crystal	space group	case	method	remark	result	expt.
BaGaN	P4/nmm	-	DFT-HSE06	doubtful: it includes the strain energy of another functional's geometry	formation energy -0.4 eV per atom	-
Mg₃Sn₂Se₅	R3̄m	-	r2SCAN+D3(BJ)-ATM	-	theoretical smallest direct gap 1.103 eV	-
Ba₂Se₃	Cmc2₁	-	DD-r2SCANH	-	theoretical band gap 2.5 eV	-
CaCu4As2	R-3m	+6.75% shear strain between [0001] and [1-100]	DFT (LDA)	-	density of states within about 0.2 eV of the Fermi level 0.203 states/eV per atom; energy relative to the unstrained cell 6.123 meV/atom; shear stress 1.896 GPa	-
Sc6O	P-31m	-4.5% uniaxial strain along [0001]	DFT-HSE06	-	theoretical band gap 0.0 eV	-
SrTiO₃	P2₁/m	under uniaxial strain of +3% in the [001] direction, other dimensions fixed	HLE16	-	theoretical band gap 3.7 eV	unstrained SrTiO3 (perovskite): band gap 3.2 eV (approximate value)
TiFe₂Cr	P4/mmm	-	MACE-MPA-0 (machine-learned potential)	without LO-TO splitting	highest zone-center phonon 276 cm⁻¹	-
W₂Rh	Fd3̄m	-	HISS	-	lowest optical phonon at the zone centre (negative if imaginary) 52.81 cm⁻¹	-
K₃Ta₂BiO₉	P3̄m1	+1.5% isotropic strain within the (0001) plane	DFT-PBEsol	without LO-TO splitting	highest zone-center phonon 842 cm⁻¹	-
CaPtSi	P4/nmm	-	DFT-HSE06	-	formation energy -0.8 eV per atom	-
BaSrPtGe	R3m	-	DFT-r2SCAN	doubtful: two programs disagree under PBEsol	Drude plasma energy (along c) 0.591 eV; resistivity times mean free path, ρλ (along c) 280.9 10⁻¹⁶ Ω m²	-
TiTaAlC	P-6m2	-	LDA+SOC	doubtful: it includes the strain energy of another functional's geometry	energy relative to the P63mc structure 0.87 meV/atom	-
Mg₂S₃O	P2₁	-	BLYP	-	formation energy -1.2 eV per atom	-
RbCdP	P63/mmc	-	DFT (LDA)	-	formation energy -0.4 eV per atom	-
MgIn2SnO6	R3	+1% uniaxial strain along [1-100]	PET-OMAD-S+D3(BJ) (machine-learned potential)	-	energy relative to the unstrained cell 0.724 meV/atom; uniaxial stress, positive in tension 1.985 GPa	-
Ag6BiSb	Pmm2	-	r2SCAN+D4	-	formation energy 0.1 eV per atom	-
half-Heusler MgCuSn	-	-	DFT-PBEsol	-	electron-phonon coupling constant λ 0.258; electrons' mean free path at 300 K 20.17 nm	-
BaMgPd₂In₂	P3̄m1	-	DFT-HSE06	without LO-TO splitting	highest zone-center phonon 229 cm⁻¹	-
ordered ZrS₂Br₁.₅Cl₀.₅	P1	-	rev-vdW-DF2	doubtful: it includes the strain energy of another functional's geometry	formation energy -1.5 eV per atom	-
ordered HfS₀.₅SeTe₀.₅	P3m1	-	DFT (LDA)	-	density of states within about 0.2 eV of the Fermi level 0.223 states/eV per atom	-
MgTiCuZn	F4̄3m	+2% isotropic strain within the (110) plane	SevenNet-l3i5 (machine-learned potential)	-	lowest optical phonon at the zone centre (negative if imaginary) 107.4 cm⁻¹	-
Tl₂SBr₅Cl	I4mm	-	DFT-HSE06	-	theoretical band gap 2.3 eV	-
ordered In₀.₂Ga₀.₈P	R3m	under uniaxial strain of +2% in the [0001] direction, other dimensions fixed	DFT-r2SCAN	-	energy relative to the unstrained cell 4.522 meV/atom; uniaxial stress, positive in tension 3.348 GPa	-
RaPbTeO₆	P312	-	DFT-HSE06	-	theoretical smallest direct gap 3.235 eV	-